First-principles data

According to vdW-DF3-opt2, Pb substituting for Al in Ti2IrPtCu2Al2 (P-4m2) (1 in 8) has a DOS within ~0.4 eV of E<sub>F</sub> of 0.504 states/eV per atom.
At the RS-DDH level, an antimony atom occupying a selenium lattice site (SbSe) (next to 3 Mg and 1 Zn) in ordered Mg<sub>0.4</sub>Cd<sub>0.2</sub>Zn<sub>0.4</sub>Se (Imm2, orthorhombic) (5% Sb-doped) shows a calculated energy of the lowest unoccupied state relative to the highest occupied state of 1.394 eV, a total magnetic moment per cell of 1 Bohr magnetons and a maximum spin magnetic moment on a single atom of 0.285 Bohr magnetons.
According to HISS, PbSn2S2Se (Cmc21) has a conduction-band effective mass of 0.30 m_e.
At the PET-MAD-S 1.6+D3(BJ) (machine-learned potential) level, Mg2HgZnS4 (P3m1) shows a V/N of 22 Å3/atom.
At the PET-MAD-S 1.6 (machine-learned potential) level, WZrSi (Pnma, orthorhombic) shows a heat of formation of -0.7 eV atom⁻¹.
At the PBEsol level, BiAgCa (Cmc2<sub>1</sub>, orthorhombic) shows a unit-cell parameter a of 4.809 Å, a unit-cell edge length b of 8.317 Å, a unit-cell parameter c of 7.691 Å, a density of 7.707 g/cc, a mean nearest-neighbour distance of 2.957 Å and a mean separation ⟨d⟩ between calcium and its 14 closest neighbors of 3.457 Å.
At the r2SCAN+SOC level, the (111) surface of RhPt3 (Pm-3m) (9.0 Å film) shows a WF of 5.6 eV.
At the HSEsol level, a mercury atom occupying a zinc lattice site (HgZn) in ZnCaF<sub>5</sub> (C2/c, monoclinic) (substituted fraction x = 1/4) shows a DOS within ~0.4 eV of E<sub>F</sub> of 0.218 states/eV per atom.
According to optB88-vdW, Ni substituting for Ir (next to 6 Ir, 4 Mg and 4 Zr) in MgZr2Ir3 (P4/mmm) (1 in 12) has a DOS within ~0.4 eV of E<sub>F</sub> of 0.567 states/eV per atom.
According to r²SCAN, Ge substituting for S in stannite Cu2CdSnS4 (I-42m) (1 in 16) has a unit-cell parameter a of 5.572 Å, a unit-cell parameter c of 11.02 Å, an average of the 4 shortest interatomic distances from the doping site of 2.511 Å and a per-atom volume change ΔV/V<sub>0</sub> of 0.913 %.
According to HSE06, the (0001) surface of YPt2Pd3 (R-3m) (7.0 Å film) (remark: doubtful: it includes the strain energy of another functional's geometry) has a specific surface energy of 1.5 J m⁻².
According to PBEsol, CdCaBaSb<sub>2</sub> (Cmc2<sub>1</sub>, orthorhombic) has a lowest ω<sub>opt</sub>(Γ) (< 0 if imaginary) of 50.16 cm⁻¹.
At the HSE12s level, Mn<sub>3</sub>CrMo<sub>2</sub> (R-3m, rhombohedral) (remark: doubtful: the cell isn't fully relaxed) shows a DOS within ~0.4 eV of E<sub>F</sub> of 0.736 states/eV per atom.
According to PBEsol, a (11-20) thin film of SnNi (t ≈ 14 Å, outermost Sn atoms replaced with Al) has a mean nearest-neighbour distance of 2.472 Å, a z<sub>max</sub> − z<sub>min</sub> of the atomic positions of 11.63 Å and a shortest interatomic distance between a substituted site and the remainder of the film of 2.368 Å.
At the r²SCAN level, a silicon atom occupying a gallium lattice site (SiGa) (5-fold site) in gallium oxide (Ga<sub>2</sub>O<sub>3</sub>) (R3m, rhombohedral) (substituted fraction x = 1/14) (remark: doubtful) shows a ΔE<sub>sub</sub> of -0.8 eV.
At the r²SCAN level, the (11-20) surface of TaWC2 (P-6m2) (5.9 Å film) shows a mean nearest-neighbour distance of 2.090 Å, a film thickness measured between the outermost atomic centers of 4.368 Å and a shortest interatomic contact of 2.013 Å.
At the r²SCAN level, SnAu<sub>2</sub>Sb<sub>2</sub> (R-3m, rhombohedral) shows a unit-cell parameter a of 4.149 Å, a unit-cell parameter c of 24.24 Å, a density of 10.43 g/cc, a mean nearest-neighbour distance of 2.850 Å and a shortest interatomic contact of 2.846 Å.
According to HSE06, Sr2YTaO6 (I4/m) has a heat of formation of -3.3 eV atom⁻¹.
At the r²SCAN level, Hf2CuGa (Fm-3m) shows a unit-cell parameter a of 6.517 Å, a density of 11.76 g/cc, a mean nearest-neighbour distance of 2.822 Å and a shortest interatomic contact of 2.822 Å.
According to vdW-DF3-opt2, a (11-20) thin film of ordered Ba<sub>0.5</sub>Sr<sub>0.5</sub>CuSi (t ≈ 8 Å, outermost Ba atoms replaced with La) has a WF of 3.7 eV.
At the r²SCAN level, Cr<sub>2</sub>VC<sub>2</sub> (Cmc2<sub>1</sub>, orthorhombic) shows a mean separation ⟨d⟩ between vanadium and its 4 closest neighbors of 2.112 Å.
According to PET-OMat-S (machine-learned potential), orthorhombic CuCdTi4 (Pmmn) has a heat of formation of -0.1 eV atom⁻¹.
According to r²SCAN, a neutral Ir vacancy in VIrO5 (C2/c) (28-atom cell, from the pure elements) (remark: doubtful) has an energy of formation of 6.4 eV.
At the HSE06 level, a neutral platinum vacancy defect (VPt) in Cu<sub>3</sub>Pt<sub>4</sub>W (C2/m, monoclinic) (periodic cell with 32 atoms) shows a DOS within ~0.4 eV of E<sub>F</sub> of 0.371 states/eV per atom.
At the r2SCAN+rVV10 level, Ru<sub>3</sub>MoTi<sub>4</sub> (P4/mmm, tetragonal) shows a DOS within ~0.4 eV of E<sub>F</sub> of 0.540 states/eV per atom.
According to HSE06, the (001) surface of Pb8Te (I4/mmm) (7.5 Å film) has a calculated energy gap of 0.0 eV.
At the optB86b-vdW level, In<sub>2</sub>Pd<sub>3</sub>Sb (Cmcm, orthorhombic) (remark: doubtful: it includes the strain energy of another functional's geometry) shows a heat of formation of -0.4 eV atom⁻¹.
At the r²SCAN level, a neutral P-on-S antisite in Cs3PS3 (R3m) (28-atom cell, from the pure elements) shows an energy of formation of 2.2 eV.
At the MS-PBEl level, a neutral silver antisite on the lead site (AgPb) in PbAgCs<sub>2</sub>Cl<sub>6</sub> (I4/m, tetragonal) (40-atom host supercell, chemical potentials taken from the elemental phases) (remark: doubtful: it includes the strain energy of another functional's geometry) shows an energy of formation of 2.2 eV.
At the HSE06 level, a gold atom occupying a cobalt lattice site (AuCo) in AlCuCoTa (P4mm, tetragonal) (substituted fraction x = 1/8) shows a ΔE<sub>sub</sub> of 0.7 eV.
According to HSE06, the (11-20) surface of Mn4ZnGaC2 (P-6m2) (5.7 Å film) has a calculated energy gap of 0.0 eV.
According to HSE06, a germanium atom occupying a boron lattice site (GeB) in SrB<sub>2</sub>PtO<sub>6</sub> (R-3, rhombohedral) (substituted fraction x = 1/8) (remark: doubtful: it includes the strain energy of another functional's geometry) has a ΔE<sub>sub</sub> of 3.9 eV.